{"formula": "ScTaBi", "sg": "I4/mmm", "xc": "MS2", "near-Fermi-level density of states (DOS, window half-width ≈ 0.2 eV) [states/eV per atom]": 0.653}
{"formula": "Ir2B3", "sg": "P63/mmc", "case": "same cell size and shape as Co2B3", "xc": "r2SCAN+rVV10", "near-Fermi-level density of states (DOS, window half-width ≈ 0.2 eV) [states/eV per atom]": 0.208}
{"formula": "W2Hf2C3", "sg": "C2/m", "xc": "DFT-PBEsol", "near-Fermi-level density of states (DOS, window half-width ≈ 0.2 eV) [states/eV per atom]": 0.388}
{"formula": "Co5Ni3", "sg": "Cmmm", "case": "+2.25% uniaxial strain along [100]", "xc": "DFT-PBEsol", "near-Fermi-level density of states (DOS, window half-width ≈ 0.2 eV) [states/eV per atom]": 1.114, "spin polarization around the Fermi energy [%]": -72.95, "highest spin magnetic moment among all atomic sites [Bohr magnetons]": 1.655, "strain energy per atom [meV per atom]": 3.038, "applied uniaxial stress (σ > 0 for tension) [GPa]": 4.159}
{"formula": "TiScNa2O4", "sg": "P2/m", "case": "same cell size and shape as Na2ScCrO4", "xc": "optB88-vdW", "near-Fermi-level density of states (DOS, window half-width ≈ 0.2 eV) [states/eV per atom]": 0.380, "spin polarization around the Fermi energy [%]": 71.95, "highest spin magnetic moment among all atomic sites [Bohr magnetons]": 0.695}
{"formula": "InRuNbSc", "sg": "P4mm", "case": "uniaxial strain ε = +1.6% along [100]", "xc": "mTASK", "near-Fermi-level density of states (DOS, window half-width ≈ 0.2 eV) [states/eV per atom]": 0.673, "average band velocity magnitude at EF [10⁵ m/s]": 2.771}
{"formula": "IrBa2N6", "sg": "Fm-3m", "xc": "WC", "near-Fermi-level density of states (DOS, window half-width ≈ 0.2 eV) [states/eV per atom]": 1.240}
{"formula": "AlCuTi2", "sg": "Pmmm", "case": "(001) plane strained biaxially by +3%", "xc": "optB88-vdW", "near-Fermi-level density of states (DOS, window half-width ≈ 0.2 eV) [states/eV per atom]": 0.849, "strain energy per atom [meV per atom]": 18.09, "⟨σ∥⟩ (tension positive) [GPa]": 6.225}
{"formula": "RuRbCsCl4Br2", "sg": "I-4m2", "xc": "DFT (LDA)", "near-Fermi-level density of states (DOS, window half-width ≈ 0.2 eV) [states/eV per atom]": 0.674, "spin polarization around the Fermi energy [%]": -98.70, "highest spin magnetic moment among all atomic sites [Bohr magnetons]": 1.353}
{"formula": "PtSnNbTe6", "sg": "R3", "case": "(0001) plane strained biaxially by +2%", "xc": "HISS", "near-Fermi-level density of states (DOS, window half-width ≈ 0.2 eV) [states/eV per atom]": 0.340}
{"formula": "Pt2LaCaSi4", "sg": "Amm2", "case": "same cell size and shape as CaLaNi2Si4", "xc": "r2SCAN+rVV10", "near-Fermi-level density of states (DOS, window half-width ≈ 0.2 eV) [states/eV per atom]": 0.330}
{"formula": "SnCuPd2", "sg": "Pmmn", "xc": "WC", "near-Fermi-level density of states (DOS, window half-width ≈ 0.2 eV) [states/eV per atom]": 0.405}